Computed values

PET-OMat-S (machine-learned potential) run on Hg2 S4 Se1 Zn3 (I-4m2), neutral selenium on the mercury site (Se(Hg)), 30-atom cell, chemical potentials of the pure elements finished: defect formation energy = 1.7 eV
GGA-PBEsol run on Co1 Ga1 Ru1 Ta1 (F-43m) finished: B0 = 239 GPa
WC run on Al1 In2 Sb3 (Pmmn) finished: density of states within about 0.4 eV of the Fermi energy = 0.342 states/eV per atom
r²SCAN+SOC run on As4 B1 Ga2 In1 (R3m), zinc substituting for indium (Zn(In)), substitution level 1/4 (remark: doubtful: it includes the strain energy of another functional's geometry) finished: ΔE_sub = -0.3 eV